Computed values

r²SCAN predicts that a neutral missing molybdenum atom (Va_Mo) in V2MoFe in P4/mmm, tetragonal (32-atom cell) has a mean outward displacement of first-shell atoms from the defect site of -0.070 Å and a maximum host-atom displacement Δr_max of 0.072 Å. HSE06 gives niobium incorporated on the titanium sublattice (Nb_Ti) in Hf3TiAs4 in P3m1, trigonal (1 in 4) an energy of substitution of 0.92 eV. rMS-RPBEl predicts that a diiron phosphide(100) slab in Pnma, orthorhombic (11.0 Å film) (remark: doubtful: it includes the strain energy of another functional's geometry) has a surface energy γ of 1.86 J m-2. HSE06 gives a Li2MgTiO4(100) slab in I-4m2, tetragonal (4.0 Å film) a theoretical lowest direct band-gap energy E_dir of 5.525 eV. PBEsol predicts that the (11-20) surface of Cr2NbMoN4 in P3m1 (5.6 Å film) (remark: doubtful) has a work function Φ of 4.13 eV. vdW-DF2 predicts that a neutral Zr-on-In antisite (12-fold site) in ZrIrIn5 in P4/mmm (28-atom cell) has an electronic density of states near the Fermi level (within about 0.4 eV) of 0.485 states/eV per atom. r2SCAN+rVV10+SOC gives a BaPtGa(001) slab in P2_13, cubic (6.8 Å film) (remark: doubtful: it includes the strain energy of another functional's geometry) a surface energy γ of 0.97 J m-2. vdW-DF3-opt1 gives RhPt2Cu2Ni3 in C2/m, monoclinic an electronic density of states near the Fermi level (within about 0.4 eV) of 1.391 states/eV per atom. LDA predicts that In2Ga2Al3Sb7 in P1, triclinic has a theoretical largest energy gap near the Fermi level of 0.273 eV and a theoretical electronic gap between occupied and empty levels of 0.273 eV. r2SCAN+SOC predicts that Rh4InSe8 in F-43m, cubic has an electronic density of states near the Fermi level (within about 0.4 eV) of 0.495 states/eV per atom. mBEEF gives the (11-20) surface of CaMgAu2 in R-3m (7.0 Å film) (remark: doubtful: it includes the strain energy of another functional's geometry) a surface energy γ of 0.83 J m-2. r²SCAN gives Y substituting for Hf in Mg2HfZrRh4 in P4/mmm (1 in 4) a lattice parameter a of 4.506 Å, a length of lattice vector c of 6.371 Å, an average distance from the dopant site to its 8 nearest neighbors of 2.825 Å and a relative variation of the volume per atom of 1.166 %. LDA predicts that a neutral missing carbon atom (v_C) (site 8 of 9) in Ge5Si2C9 in Pm, monoclinic (32-atom cell) has an electronic density of states near the Fermi level (within about 0.4 eV) of 0.194 states/eV per atom. r2SCAN+D3(BJ)-ATM gives a RbK5P2(11-20) slab in P3m1, trigonal (11.3 Å film) an E_vac − E_VBM of 2.25 eV. r²SCAN predicts that TiPt3Si6 in P3m1, trigonal has a lattice parameter a of 3.819 Å and a length of lattice vector c of 12.75 Å. r²SCAN gives an Y3GeC(100) slab in Cmcm, orthorhombic (7.4 Å film) a theoretical energy gap of 0.00 eV.